Crystal; Symmetry; Case; Method; Remark; Energy of substitution [eV]
hexagonal CaCsAt3; P6_3/mmc; K substituting for Cs, 1 in 6; PBEsol; doubtful: a reported test of magnetic order or of stability may not show what is said of it; 0.55
wolframite-type TaScO4; P2/c; Nb substituting for Sc, 1 in 4; r²SCAN+D3(BJ); -; 4.53